First-principles data

Tl2Ba(CO3)2 in R-3m | r²SCAN shifted to the HSE06 gap | RI (long-wavelength limit) 1.85 | high-frequency dielectric constant ε_∞ 3.42 | n(589 nm) 1.89 | optical anisotropy Δn in the long-wavelength limit 0.174 | Δn at 589 nm 0.190 | Abbe value 29